Calculated properties

ωB97M-V//ωB97X-D3(BJ) predicts that gaseous Mo(EtCp) (name: (ethylcyclopentadienyl)molybdenum) has a molybdenum 5s content of the orbital containing the added electron in the relaxed negative ion of 73 %, a molybdenum 4d content of the orbital containing the added electron in the relaxed negative ion of 13 %, a contribution from outside the free atoms' occupied shells to the extra electron's orbital in the optimised anion of 9 % and a r.m.s. radius of the attached electron's orbital in the geometry-optimised anion of 2.4 Å. ωB97M-V//ωB97X-D3(BJ) gives gaseous MoCl(PMe3) (name: chloro(trimethylphosphine)molybdenum) a molybdenum 5s content of the orbital containing the added electron in the relaxed negative ion of 59 %, a molybdenum 4d content of the orbital containing the added electron in the relaxed negative ion of 33 %, a contribution from outside the free atoms' occupied shells to the extra electron's orbital in the optimised anion of 6 % and a r.m.s. radius of the attached electron's orbital in the geometry-optimised anion of 2.7 Å. ωB97M-V//ωB97X-D3(BJ) gives gaseous Mo(EtCp)(NO) (name: (ethylcyclopentadienyl)(nitrosyl)molybdenum) a molybdenum 5s content of the orbital containing the added electron in the relaxed negative ion of 36 %, a molybdenum 4d content of the orbital containing the added electron in the relaxed negative ion of 29 %, a carbon 2p content of the orbital containing the added electron in the relaxed negative ion of 10 %, an oxygen 2p content of the orbital containing the added electron in the relaxed negative ion of 10 %, a nitrogen 2p content of the orbital containing the added electron in the relaxed negative ion of 8 % and a contribution from outside the free atoms' occupied shells to the extra electron's orbital in the optimised anion of 6 %. ωB97M-V//ωB97X-D3(BJ) predicts that gaseous MoO(Me-amd) (name: (N,N'-dimethylacetamidinato)oxomolybdenum) (remark: a ground state's spin is unsure) has a molybdenum 5s content of the orbital containing the added electron in the relaxed negative ion of 52 %, a molybdenum 4d content of the orbital containing the added electron in the relaxed negative ion of 24 %, an oxygen 2p content of the orbital containing the added electron in the relaxed negative ion of 7 %, a contribution from outside the free atoms' occupied shells to the extra electron's orbital in the optimised anion of 13 % and a r.m.s. radius of the attached electron's orbital in the geometry-optimised anion of 2.8 Å.